Simulation summary

When Sn₂F₃Br (space group Cmcm) is calculated with SOGGA (remark: doubtful: it includes the strain energy of another functional's geometry), the formation energy is -1.9 eV per atom.

When Sr₃TiSn₂O₉ (space group P3̄m1) is calculated with HSE06, the formation energy is -2.6 eV per atom.